Task: estimate the r2SCAN+rVV10 result for the etch step (*Ge)2(*SiH)Ge• + SF4(g) → (*Ge)2(*SiH)GeF + SF3(g) (the dangling bond taking F from SF4) on (2×1) Si₀.₅Ge₀.₅(100) with one hydrogen atom chemisorbed on each atom of the surface dimers (simulation cell of 1.22 nm²) (remark: one random arrangement of the alloy).
Answer: dipole change Δμ per cell along the outward surface normal (TS minus starting surface) -0.46 e Å, Hirshfeld (stockholder) charge of the reacting germanium atom in the activated complex 0.10 e, Hirshfeld (stockholder) charge of the reacting sulfur atom in the activated complex 0.41 e and Hirshfeld (stockholder) charge of the reacting fluorine atom in the activated complex -0.19 e

Task: estimate the r2SCAN+rVV10 result for the etch step (*Ge)(*GeH)2Ge• + CH3Cl(g) → (*Ge)(*GeH)2GeCl + CH3(g) (the dangling bond taking Cl from CH3Cl) on Ge(110), with one H on each top Ge atom (1.36 nm² cell).
Answer: dipole change Δμ per cell along the outward surface normal (TS minus starting surface) 0.12 e Å, Hirshfeld (stockholder) charge of the reacting germanium atom in the activated complex 0.06 e, Hirshfeld (stockholder) charge of the reacting carbon atom in the activated complex -0.09 e, Hirshfeld (stockholder) charge of the reacting chlorine atom in the activated complex -0.08 e and outward surface dipole change per cell from before to after the step, with any gas-phase product removed -0.15 e Å

Q: What does r2SCAN+rVV10 give for a neutral As atom on Si's site in clean Si(001)-2×1, strained by −1.5% in its plane (in-plane supercell area of 2.29 nm²) (remark: a carrier lies partly on the slab's underside)?
A: The change in the cell's outward dipole (with As in the sixth atomic layer, from the slab with As in the ninth atomic layer) is 0.28 e Å.

Task: estimate the r2SCAN+rVV10 result for the reaction ZnEt2 → ZnEt* + Et* (dissociative adsorption) on bare Cu2O(111) (1.24 nm² cell) (remark: the reference surface relaxed to a lower form).
Answer: change in the outward cell dipole on forming the adsorbed products, relative to the surface before the step 0.49 e Å

Task: estimate the r2SCAN+rVV10 result for the etch step (*C)3CH + NF2(g) → (*C)3C• + NHF2(g) (NF2• taking H) on fully H-terminated diamond(111) (1 ML, one H per top-layer C) (simulation cell of 0.88 nm²).
Answer: dipole change Δμ per cell along the outward surface normal (TS minus starting surface) -0.39 e Å and outward surface dipole change per cell from before to after the step, with any gas-phase product removed -0.06 e Å

Q: What does r2SCAN+rVV10 give for the etch step *OH + *OH → *O + H2O(g) (H2O forming from OH and a neighbouring OH; once the site has reacted with 2 HCl) on clean a-Al₂O₃ surface (site O initially bonded to H (0.97 Å), Al (1.85 Å), Al (1.88 Å) and Al (2.40 Å), breaking the 0.97 Å bond, 1.11 nm² cell) (remark: one patch of a glass that a learned potential made)?
A: The dipole change Δμ per cell along the outward surface normal (TS minus starting surface) is 0.28 e Å, the slab HOMO energy vs. vacuum after reaction, with any gas-phase product removed is -7.73 eV, the lowest unoccupied orbital energy ε_LUMO of the slab relative to E_vac (post-step, any volatile product removed) is -3.32 eV and the outward surface dipole change per cell from before to after the step, with any gas-phase product removed is -0.22 e Å.

Task: estimate the r2SCAN+rVV10 result for the etch step (*Si)2(*SiH)Si• + CH2F2(g) → (*Si)2(*SiH)SiF + CH2F(g) (the dangling bond taking F from CH2F2) on Si(100)-(2×1), with one H on each dimer atom (1.18 nm² cell).
Answer: dipole change Δμ per cell along the outward surface normal (TS minus starting surface) 0.42 e Å, Hirshfeld (stockholder) charge of the reacting silicon atom in the activated complex 0.08 e, Hirshfeld (stockholder) charge of the reacting carbon atom in the activated complex 0.12 e, Hirshfeld (stockholder) charge of the reacting fluorine atom in the activated complex -0.14 e and outward surface dipole change per cell from before to after the step, with any gas-phase product removed -0.12 e Å

Task: estimate the r2SCAN+rVV10 result for the etch step (*O)3SiF + HF(g) + NH3(g) → (*O)2SiF2 + *OH + NH3(g) (HF breaking the Si-O back bond, with NH3 as the proton's relay) on amorphous SiO₂ surface with 1.4 free OH/nm² (attack on the 1.65 Å bond of the Si with pre-reaction bonds to F (1.58 Å) and O (1.63, 1.63, 1.65 Å), in a cell of 1.45 nm²) (remark: one patch of a glass that a learned potential made; one site of one small amorphous model; the surface is metastable, as it has a lower form).
Answer: outward surface dipole change per cell from before to after the step, with any gas-phase product removed -0.05 e Å